crystal  symmetry  system  functional  remark  result
(101)-oriented alpha-cristobalite SiO2 with 4.9 Q3 Si-OH surface sites per nm²  -  band of the bend of OH bonded to Si (mixed with the Si-O stretch of OH bonded to Si; one mode per cell) at the reacting site after the step O-MoCl4* + N2H4 → O-MoCl3(NHNH2)* + HCl (earlier: MoCl5 binds at O-H and loses Cl as HCl), 1.6 nm² surface cell  rev-vdW-DF2  such values missed their lab check in r2SCAN+rVV10; the product may have lower forms  vibrational frequency in the harmonic approximation 880 cm⁻¹
β-Si3N4(0001) with surface densities of 6.0 nm⁻² for NH2 and 6.0 nm⁻² for NH  -  band of the rock of NH2 bonded to Hf (one mode per cell) at the reacting site before the step N-H* + N-Hf(NH2)3* → (N)2Hf(NH2)2* + NH3 (earlier: HfCl4 binds at N-H and loses Cl as HCl, then NH3 replaces the grafted group's Cl with NH2, releasing HCl (three times)), 1.5 nm² surface cell  DFT-PBEsol  not checked against measurements; less sure, as it couples to atoms that were held  IR intensity per cell from the dynamic dipole normal to the surface 12 km/mol
Si-terminated tetragonal WSi2(112) with one W atom 3.1 Å below the surface replaced by Rh  -  -  rev-vdW-DF2  this method missed its lab check on pure metals  Rh-for-W substitution energy vs. solid rhodium and tungsten -0.25 eV; segregation energy E_seg with respect to the same type of site at a depth of 5.1 Å (negative if this site is favoured) -0.31 eV
amorphous 1:4:1 indium-gallium-zinc oxide  -  Ga atom (neighbours O at 1.88, 1.90 and 1.90 Å; nearest metal Ga at 2.66 Å; 1.44 Å from the defect) at an O vacancy with one H 3.0 Å away (charge 0; as a hydroxyl; the missing O was bonded to 1 In and 2 Ga; the metals nearest to the vacant site are Ga at 1.4 Å, In at 1.7 Å, Ga at 1.7 Å, Ga at 3.3 Å and Ga at 3.4 Å)  LAK on r2SCAN geometries  a learned potential made the glass; it may ionize in a larger cell  N_s↑ − N_s↓ in the atom's PAW sphere -0.018 electrons; spin-up minus spin-down p occupancy of the atom's PAW sphere 0.005 electrons; on-site d spin population (PAW sphere) 0.021 electrons
gas-phase reaction Sc(OtBu)3 + NH3 → Sc(NH2)(OtBu)2 + tBuOH  -  -  PBE0-D3(BJ)  not checked against measurements  ΔS(298 K, 1 bar) for the reaction 13 J/(mol K)
OH adsorbed on 4H-SiC(000-1), with one H on each top C atom  -  coverage 1.02 per nm², intact  rev-vdW-DF2//r2SCAN+rVV10  not checked against measurements; a bond of the surface opens  binding energy to the surface (negative if bound) -1.57 eV
monoclinic ZrO2  -  nearest-neighbor Ca_Zr–Ta_Zr pair, charge 0, spin 1/2, about C1 symmetry, nucleus: Ca with 7 O at 2.25 to 2.41 Å, part of the defect, 2.28 Å from the atom with the most spin  r2SCAN on HSE06 geometries  this charge is never the stable one; the isotropic part lacks core polarization  isotropic ⁴³Ca hyperfine coupling a 3.04 MHz; anisotropic ⁴³Ca hyperfine constant b (A∥ = a + 2b) -0.17 MHz
Hf0.5Zr0.5O2 (polar orthorhombic, No. 29) doped with Sc on 6.25% of cation sites and H on 3.12% of anion sites  -  zero pressure, single Hf15Zr15Sc2O62H2 SQS realization, uniform (no nucleation or domain walls) switching via Pbcm with through-plane O displacement past the cations  r2SCAN+rVV10  not checked against measurements  polarisation switching barrier 140.6 meV per formula unit; energy difference between the reversed and initial states at fixed dopant positions 1.5 meV per formula unit; half the switched polarization along c 66.1 μC/cm2
4H-SiC (P63mc) at a substitutional O doping level of 7.6×10²⁰/cm³ (1.56% of Si lattice sites)  -  ordered neutral dopants, h site next to 4 C, undoped-host r2SCAN lattice, site symmetry Cs, no SOC  TASK on r2SCAN geometries  not checked against measurements; another form is close in energy, and other methods may prefer it  zone-folding-corrected conduction-band group velocity relative to the undoped band's, at the Fermi level that one electron per dopant would give 0.97; spectral weight retained by the unfolded CB at the energy that one electron per dopant would fill it to 86 %; O-derived fraction of the conduction band (CB) at the nominal Fermi level for one electron per impurity 1.7 %; wavefunction weight of the undoped conduction band on the replaced atom, at the nominal Fermi level for one electron per impurity atom 1.1 %
interstitially incorporated O close to where the SiO2 film meets the 4H-SiC(1-100) substrate  -  depth 0.0 Å in 4H-SiC (interface 2), coordination 1C+1Si for q = +1, 2Si for q = -2  HISS  one site in one model; a metastable level in HSE06; its rebonding leaves an atom further out short of a bond; the defect moves or rebonds away from this site; its depth differs with its charge; the same calculation in HSE06 missed its lab check  E_t − E_v (-1/-2), 4H-SiC 2.75 eV
gas-phase ion-pair formation e⁻ + Mo(CO)5(SMe2) → Mo(CO)4(SMe2)⁻ + CO⁺ + e⁻  -  -  ωB97M-V//ωB97X-D3(BJ)  not checked against measurements  thermodynamic threshold energy at 0 K 14.56 eV
Be/Hf co-substituted wurtzite GaN with cation-site fractions of 12.5% Be and 12.5% Hf  -  zero stress, single Ga36Be6Hf6N48 SQS, lowest-energy unconstrained switching path found, 48 f.u. reversed  DFT-r2SCAN  not checked against measurements  polarisation switching barrier 84.7 meV per formula unit
Si(100)-(2×1):Cl with one Cl on each dimer atom  -  etch step (*Si)2(*SiCl)SiCl + Cl(g) → (*Si)(*SiCl)SiCl2 + *Si• (Cl• breaking the Si-Si back bond), 1.18 nm² supercell  HSE06-D3(BJ)//r2SCAN+rVV10 with a CCSD(T) cluster correction  not checked against measurements; without the halogen atom's spin-orbit coupling  initial-state adsorption energy E_ads (negative values indicate binding) -0.11 eV; reaction energy relative to the separated reactants -1.16 eV
gas-phase dissociation MnCp(CO)(NCMe) → MnCp(CO) + MeCN  -  NCMe: acetonitrile  B2GP-PLYP-D3(BJ)//ωB97X-D3(BJ)  not checked against measurements; a ground state's spin is unsure; spin-contaminated  energy required to break the bond at T = 0 K 0.63 eV
O vacancy in the interfacial region between Al2O3 and the In-terminated InAs(001) substrate  -  0.4 Å into the amorphous Al2O3 from interface 1, the upper cation-terminated (001) face of InAs against Al2O3, total charge +1, reaction: H in the O vacancy → the vacancy + H on a nearby anion  HSE06 + transition-state theory with a kT/h prefactor  one path at one site in one model; an end point may not be fully relaxed; not checked against measurements  log10 k_f (k_f in s⁻¹, ZPE-corrected) at 125 °C -8.2; log10 k_f (k_f in s⁻¹, ZPE-corrected) at 400 °C 0.7; decadic logarithm of the ZPVE-corrected rate constant of the reverse reaction in s⁻¹ at 125 °C 1.2; decadic logarithm of the ZPVE-corrected rate constant of the reverse reaction in s⁻¹ at 400 °C 6.2
Al2SbAs  P-4m2  interstitial Mn, an ordered alloy  r2SCAN+rVV10  -  shortest Mn–Al bond length, q = +2 2.78 Å; shortest Mn–Al bond length, q = +1 2.64 Å
the reaction Al(hfac)(CH3)2* → Al(CH3)2* + hfac* on Rh(100)  -  hfac: hexafluoroacetylacetonate  rev-vdW-DF2  this method puts whole depositions too far uphill  ΔE_r (each adsorbed species calculated separately) 0.68 eV
HfB2  P6/mmm, hexagonal  bound F–vacancy pair, with the vacancy on the B site,, 3 Hf and 4 B around the fluorine atom  r2SCAN+rVV10 on rescaled r2SCAN geometries  not checked against measurements  vacancy trapping energy of interstitial fluorine neglecting zero-point energy (positive when trapping is favorable) 3.25 eV; E_b(F–vacancy) for interstitial F (positive = bound, incl. r²SCAN ZPE) 3.26 eV
InGaZnO4 in a low-density amorphous state at 4.75 g/cm³  -  Ga atom (bonded to 5 O; to 4 O without the defect; 2.41 Å from the defect) at interstitial H (charge +1; as a hydroxyl; nearest metals Ga at 2.4 Å, Zn at 2.6 Å, In at 2.7 Å, Ga at 3.2 Å and Zn at 3.3 Å)  LAK on r2SCAN geometries  such values missed their lab check; a learned potential made the glass; includes a lasting rearrangement of the glass  ⁷¹Ga quadrupolar coupling constant C_Q -30.0 MHz
reaction Ru(C6H6)(chd)* → Ru(cyclo[CH2CHCHCHCHCH])(C6H6)* + H* on Ru(10-15) precovered with 5.9 CO per nm²  -  1.69 nm² cell, chd: 1,3-cyclohexadiene  rev-vdW-DF2  this method missed its lab check on clean surfaces' barriers; any barrier to entering the layer is left out  transition-state energy relative to the gas-phase reactant -3.44 eV
adsorbate-free Ir(111)  -  band of the Ge-H stretch of GeH3 bonded to Ir (2 modes per cell) at the reacting site after the step GeH4 → GeH3* + H*, 1.0 nm² surface cell  rev-vdW-DF2  such values missed their lab check in r2SCAN+rVV10; the product may have lower forms  intensity-weighted ⟨ν̃_harm⟩ 2011 cm⁻¹
oxygen interstitial near the heterointerface of an amorphous Al2O3 film on amorphous In3GaZn2O8  -  z = 1.3 Å into a-Al2O3 (z = 0 at interface 1), nearest bonded atoms 2 O at q = +2 and 3 Al at q = -2, ε_F = ε_VBM of a-In3GaZn2O8, μ set by molecular O2  HISS  one site in one model; the defect moves or rebonds away from this site; its depth differs with its charge; not checked against measurements  formation energy of the defect with charge q = -1 4.49 eV; formation energy of the defect with charge q = -2 6.25 eV
substitutional K at the Σ7 (321)[-111] symmetric tilt grain boundary in fcc Au  -  areal density of 1 K per 0.32 nm² of interface, extension normal to the interface at 0 K, in-plane cell vectors frozen, 44-site bicrystal, minimum width 5.1 Å, interfaces 12 Å apart, strain relative to the K-free bicrystal length, tensile stress positive  RPBE  -  normal stress under 18% tensile strain 3.3 GPa; normal stress under 21% tensile strain 4.6 GPa
N3≡Ga• dangling bond near the SiO2/Al0.25Ga0.75N polar-face interfaces  -  0.6 Å into the Al0.25Ga0.75N from interface 1, the metal face, (0001), of Al0.25Ga0.75N against SiO2, total charge 0, reaction: among the atoms of Ga-Cl + H2O, a step that breaks Al-Cl and forms Al-O  DFT-r2SCAN  one path at one site in one model; a more direct path may be much lower; may include a change elsewhere in the stack; not checked against measurements  E_TS − [E(neutral passivated site) + E(H2O, gas)] 0.32 eV